Computed values

compound & case & theory & remark & result \\
\hline
homogeneous gas-phase protolytic reaction between Ta(CH$_3$O)$_2$(NH$_2$)$_3$ and NH$_3$ producing Ta(CH$_3$O)(NH$_2$)$_4$ and CH$_3$OH & - & PW6B95-D3(BJ)//ωB97X-D3(BJ) & the same calculation in ωB97M-V missed its lab check on activation energies; the saddle lies below the separated products & ΔH‡(298 K) relative to separated reactants on the singlet surface 49.8 kJ mol⁻¹ \\
indium gallium oxide (amorphous, 2 In per 1 Ga) & O atom (bonded to 2 In and 1 Ga; 2.79 Å from the defect) at an O vacancy (charge 0; the missing O was bonded to 4 In; nearest metals In at 1.7 Å, In at 1.9 Å, In at 2.3 Å, In at 2.4 Å and Ga at 3.5 Å) & LAK on r²SCAN geometries & such values missed their lab check; a learned potential made the glass; it may ionize in a larger cell & ¹⁷O QCC (C_Q) 3.26 MHz \\
unmodified cobalt (0001) & ordered monolayer of the amine C10H6F17N (R-NH2 → RNH2*, R = 1H,1H,2H,2H-perfluorodecyl), 3.17 molecules per nm², 1 per cell & optB88-vdW on rev-vdW-DF2 geometries & this kind of calculation missed its lab check; such changes were mostly too negative; noisy by about 0.05 eV & work function shift relative to the uncoated surface -1.32 eV \\
CH$_3$CHCHC(a) → CH$_3$CCHC(a) + H(a) on the Al-terminated (10$\bar{1}$1) face of Ni$_2$Al$_3$ & - & optB88-vdW//rev-vdW-DF2 & not checked against measurements & reaction energy E$_{rxn}$, non-interacting separate adsorbates -0.15 eV \\